[r2SCAN+rVV10] BiSiTe₃ (#148): bulk modulus = 23 GPa
[r2SCAN+rVV10] Na₄Mg₂Sn₆B₉N₉Se₁₆ (#187): bulk modulus = 49 GPa
[DFT-r2SCAN] Y₃ZrO₆ (#148): bulk modulus = 153 GPa
[DFT-r2SCAN] CsLaCo2Ni2As4 (P-4m2): bulk modulus = 60 GPa
[r2SCAN+rVV10] KNaTh₂Mg₄P₄N₂ (#99): bulk modulus = 56 GPa
[r2SCAN+rVV10] Na₃SbO (#8): bulk modulus = 26 GPa
[r2SCAN+rVV10] LiMgTeBr (#29): bulk modulus = 24 GPa
[DFT-r2SCAN] KLiSiAs2 (Fddd): bulk modulus = 22 GPa